Simulation summary

- HfMoSn3Se10 (space group Cm, monoclinic), isolated sheet, 2 layers: vdW-DF-cx work function 5.59 eV
- FeN2 (space group Pnnm), (010) surface, 11.4 Å film: DFT-PBEsol work function 4.20 eV
- RhAuIn4, thin (101)-oriented layer, about 7 Å thick ({111} on the underlying cubic axes), with Ga for the outermost In: DFT (LDA) work function 4.32 eV
- Ti3Sn, thin (110)-oriented layer, about 10 Å thick, with Si for the outermost Sn: DFT-PBEsol work function 4.52 eV
- MnPdS2 (space group R-3m), (11-20) surface, 4.7 Å film: vdW-DF2 work function 4.99 eV
- Sr2Ni3 (space group Cmce), (110) surface, 4.5 Å film: rev-vdW-DF2 work function 2.28 eV
- Sr2Ga2Ge (space group C2/m, monoclinic), (010) face, 8.4 Å film: r2SCAN+D3(BJ)-ATM work function 3.31 eV
- TiNi2Ga (space group P4/mmm, tetragonal), (110) face, 4.3 Å film: HSE12+SOC work function 4.34 eV
- IrAl2 (space group Cmcm), (001) surface, 7.1 Å film: DFT-r2SCAN work function 4.43 eV
- CaAu2Al (space group Pnma, orthorhombic), (100) face, 3.7 Å film: DFT-r2SCAN work function 3.74 eV
- Sc3S2 (space group R-3c, rhombohedral), (0001) face, 5.8 Å film: DFT (LDA) work function 4.40 eV
- MnCoPt2Ni2 (space group P2/m), (001) surface, 19.0 Å film: HISS work function 4.56 eV
- Nb6Mo5Ge (space group Immm, orthorhombic), (001) face, 6.8 Å film: DFT-r2SCAN work function 4.82 eV
- TaPtS2Se2 (space group Cm, monoclinic), isolated sheet, 2 layers: r2SCAN+D3(BJ) (remark: doubtful) work function 4.81 eV
- Ti4VIr3 (space group I4/mmm, tetragonal), (100) face, 6.5 Å film: DFT-PBEsol work function 4.51 eV
- SrIr2Si2 (space group P4/nmm, tetragonal), (100) face, 6.2 Å film: BLYP work function 3.03 eV